Q: What does r²SCAN give for Au2O3 (Fdd2)?
A: The n-type DOS effective mass is 2.5 m0, the conduction-band effective DOS at 300 K is 1e+20 cm^-3, the E_CB2 − E_CB1 is 0.44 eV, the hole effective mass is 2.5 m0, the effective hole mass for density of states calculations is 3.9 m0 and the NV (300 K) is 1.9e+20 cm^-3.

Task: estimate the r2SCAN+U result for orthorhombic BaSrFe4O8 (Cmc21).
Answer: n-type DOS effective mass 18 m0, conduction-band effective DOS at 300 K 2e+21 cm^-3, splitting between the lowest CB and the next like-spin CB 0.00 eV, hole effective mass 9.2 m0, effective hole mass for density of states calculations 8.7 m0 and NV (300 K) 6.5e+20 cm^-3

Q: What does r2SCAN+U+rVV10 give for CuCoBrCl3 (P1)?
A: The n-type DOS effective mass is 3.1 m0, the conduction-band effective DOS at 300 K is 1.4e+20 cm^-3, the splitting between the lowest CB and the next like-spin CB is 2.09 eV, the ΔE from CBM to opposite-spin CBM is 3.83 eV, the hole effective mass is 3.2 m0 and the effective hole mass for density of states calculations is 3.0 m0.

Task: estimate the r2SCAN+rVV10 result for monoclinic KAgYCl6 (C2).
Answer: n-type DOS effective mass 13 m0, conduction-band effective DOS at 300 K 1.2e+21 cm^-3, splitting between the lowest CB and the next like-spin CB 4.15 eV, hole effective mass 7.8 m0, effective hole mass for density of states calculations 6.4 m0 and NV (300 K) 4e+20 cm^-3

Task: estimate the r²SCAN result for monoclinic CuMgGe2O6 (C2/c).
Answer: n-type DOS effective mass 7.2 m0, conduction-band effective DOS at 300 K 4.9e+20 cm^-3, splitting between the lowest CB and the next like-spin CB 1.55 eV, hole effective mass 4.7 m0, effective hole mass for density of states calculations 5.2 m0 and NV (300 K) 3e+20 cm^-3

Task: estimate the r2SCAN+rVV10 result for monoclinic C7H6ClN3 (P21/c).
Answer: n-type DOS effective mass 2.8 m0, conduction-band effective DOS at 300 K 1.2e+20 cm^-3, E_CB2 − E_CB1 0.00 eV, hole effective mass 2.8 m0, effective hole mass for density of states calculations 4.0 m0 and NV (300 K) 2e+20 cm^-3

Task: estimate the r2SCAN+rVV10 result for monoclinic C17H14ClNO (P21).
Answer: n-type DOS effective mass 5.1 m0, conduction-band effective DOS at 300 K 2.9e+20 cm^-3, E_CB2 − E_CB1 0.00 eV, hole effective mass 4.6 m0, effective hole mass for density of states calculations 7.6 m0 and NV (300 K) 5.2e+20 cm^-3

Task: estimate the r2SCAN+U result for rhombohedral Cs2MnW3O12 (R-3m).
Answer: n-type DOS effective mass 1.5 m0, conduction-band effective DOS at 300 K 4.8e+19 cm^-3, splitting between the lowest CB and the next like-spin CB 0.00 eV, ΔE from CBM to opposite-spin CBM 0.93 eV, hole effective mass 3.2 m0 and effective hole mass for density of states calculations 7.1 m0

Task: estimate the r2SCAN+U+rVV10 result for orthorhombic (NH4)2VF5 (Pnma).
Answer: n-type DOS effective mass 31 m0, conduction-band effective DOS at 300 K 4.4e+21 cm^-3, splitting between the lowest CB and the next like-spin CB 0.00 eV, effective hole mass for density of states calculations 38 m0, NV (300 K) 5.9e+21 cm^-3 and separation of the two highest valence bands in the VBM spin channel 0.00 eV

Q: What does r2SCAN+rVV10 give for monoclinic Cs2ReI4Br2 (C2/m)?
A: The n-type DOS effective mass is 6.7 m0, the conduction-band effective DOS at 300 K is 4.3e+20 cm^-3, the splitting between the lowest CB and the next like-spin CB is 0.01 eV, the hole effective mass is 1.2 m0, the effective hole mass for density of states calculations is 2.2 m0 and the NV (300 K) is 8e+19 cm^-3.

Q: What does r²SCAN give for trigonal Sr5Nb4O15 (P-3c1)?
A: The n-type DOS effective mass is 1.8 m0, the conduction-band effective DOS at 300 K is 6.1e+19 cm^-3, the E_CB2 − E_CB1 is 0.00 eV, the hole effective mass is 6.6 m0, the effective hole mass for density of states calculations is 14 m0 and the NV (300 K) is 1.3e+21 cm^-3.

Q: What does r²SCAN give for triclinic Tl2MnScO6 (P1)?
A: The n-type DOS effective mass is 0.48 m0, the conduction-band effective DOS at 300 K is 8.5e+18 cm^-3, the splitting between the lowest CB and the next like-spin CB is 1.04 eV, the hole effective mass is 8.0 m0, the effective hole mass for density of states calculations is 9.3 m0 and the NV (300 K) is 7.1e+20 cm^-3.

Q: What does r2SCAN+rVV10 give for RbYGeS4 (P21/m)?
A: The n-type DOS effective mass is 1.9 m0, the conduction-band effective DOS at 300 K is 6.3e+19 cm^-3, the E_CB2 − E_CB1 is 0.32 eV, the hole effective mass is 1.1 m0, the effective hole mass for density of states calculations is 2.3 m0 and the NV (300 K) is 8.7e+19 cm^-3.

Q: What does r2SCAN+rVV10 give for rhombohedral NaLa2PaSe6 (R3)?
A: The n-type DOS effective mass is 21 m0, the conduction-band effective DOS at 300 K is 2.3e+21 cm^-3, the E_CB2 − E_CB1 is 0.18 eV, the hole effective mass is 5.9 m0, the effective hole mass for density of states calculations is 13 m0 and the NV (300 K) is 1.2e+21 cm^-3.

Task: estimate the r²SCAN result for tetragonal TlSrLaCuO5 (P4mm).
Answer: n-type DOS effective mass 2.9 m0, conduction-band effective DOS at 300 K 1.2e+20 cm^-3, splitting between the lowest CB and the next like-spin CB 0.33 eV, hole effective mass 0.57 m0, effective hole mass for density of states calculations 2.5 m0 and NV (300 K) 9.8e+19 cm^-3

Task: estimate the r2SCAN+rVV10 result for trigonal RhSCl (P3m1).
Answer: n-type DOS effective mass 5.6 m0, conduction-band effective DOS at 300 K 3.4e+20 cm^-3, E_CB2 − E_CB1 0.05 eV, hole effective mass 1.8 m0, effective hole mass for density of states calculations 6.9 m0 and NV (300 K) 4.5e+20 cm^-3